Computed values

According to r2SCAN, the (110) face of LiTi4N4 (space group I4/m, no. 87) has a surface energy of 1.70 J/m2.